Simulation summary

| Crystal | Case | Theory | Remark | Shortest edge of the pseudocubic cell [Å] | Middle edge of the pseudocubic cell [Å] | Longest edge of the pseudocubic cell [Å] |
|---|---|---|---|---|---|---|
| tetragonal (P42/nmc) ZrO2 with Gd on 12.5% of the cation sites and Ta on 12.5% of the cation sites | stress-free, one quasi-random Zr24Gd4Ta4O64 cell | r²SCAN+rVV10 | not checked against measurements | 5.121 | 5.135 | 5.205 |
| tetragonal P42/nmc ZrO2 with Ge substituting 6.25% of the cations | -1% biaxial strain relative to the polar phase's (111) plane, lowest-energy orientation for this phase, one Zr30Ge2O64 SQS cell | r²SCAN | not checked against measurements | 5.073 | 5.076 | 5.264 |
| N-substituted t-phase HfO2 (space group P42/nmc), 3.12% of anion sites N, 1.56% of O sites vacant for charge compensation | lattice-matched to the (111) plane of the polar phase at 0% biaxial strain, in its own lowest-energy orientation, Hf32O61N2 supercell | r²SCAN+rVV10 | not checked against measurements; the tetragonal cell is distorted, and is tetragonal only on average | 5.071 | 5.087 | 5.151 |
| La,F-codoped t-ZrO2 (P42/nmc) with 12.5% La on the cation sublattice and 6.25% F on the anion sublattice | fully relaxed Zr28La4O60F4 supercell, one special quasi-random structure | r²SCAN+rVV10 | not checked against measurements; the tetragonal cell is distorted, and is tetragonal only on average | 5.181 | 5.183 | 5.253 |
| polar orthorhombic (Pca21) HfO2 with Si on 6.25% of the cation sites | clamped to the polar phase's (001) plane at -3% biaxial strain, in its own lowest orientation, one quasi-random Hf30Si2O64 cell | GGA-PBEsol | not checked against measurements | 4.838 | 5.107 | 5.278 |
| tetragonal P42/nmc HfO2 with Sc substituting 6.25% of the cation sites and charge-compensating vacancies on 1.56% of the O sites | +3% biaxial strain relative to the polar phase's (111) plane, lowest-energy orientation for this phase, one Hf30Sc2O63 SQS cell | GGA-PBEsol | not checked against measurements; the tetragonal cell is distorted, and is tetragonal only on average | 5.092 | 5.100 | 5.215 |
| La,Y-codoped t-Hf0.5Zr0.5O2 (P42/nmc) with 3.12% La and 3.12% Y on the cation sublattice and 1.56% of O sites vacant for charge compensation | fully relaxed Hf15Zr15LaYO63 supercell, one special quasi-random structure | LDA | not checked against measurements | 5.044 | 5.049 | 5.115 |
| tetragonal P42/nmc Hf0.5Zr0.5O2 with Ba substituting 3.12% of the cation sites and charge-compensating vacancies on 1.56% of the O sites | 0% biaxial strain relative to the polar phase's (001) plane, lowest-energy orientation for this phase, one Zr16Hf15BaO63 SQS cell | r²SCAN+rVV10 | not checked against measurements; the tetragonal cell is distorted, and is tetragonal only on average | 5.043 | 5.122 | 5.272 |
| Ga-Ta co-doped m-ZrO2 (P21/c), 6.25 cat% Ga and 6.25 cat% Ta | fully relaxed Zr28Ga2Ta2O64 supercell, one special quasi-random structure | LDA | not checked against measurements | 5.063 | 5.139 | 5.241 |
| monoclinic (P21/c) Hf0.5Zr0.5O2 with Al on 12.5% of the cation sites and F on 6.25% of the anion sites | stress-free, one quasi-random Hf14Zr14Al4O60F4 cell | HSE | not checked against measurements | 5.091 | 5.105 | 5.342 |
| Pca2₁ Hf0.5Zr0.5O2 with 6.25% La on cation sites, compensated by vacancies on 1.56% of O sites | +3% biaxial strain relative to the polar phase's (001) plane, lowest-energy orientation for this phase, one Hf15Zr15La2O63 SQS cell | r²SCAN+rVV10 | not checked against measurements | 4.982 | 5.218 | 5.440 |
| Sc:Hf0.5Zr0.5O2 in the antipolar Pbca phase, 6.25 cation% Sc, with compensating V_O on 1.56% of O sites | +2% biaxial strain relative to the polar phase's (001) plane, lowest-energy orientation for this phase, one Hf15Zr15Sc2O63 SQS cell | GGA-PBEsol | not checked against measurements | 4.933 | 5.135 | 5.338 |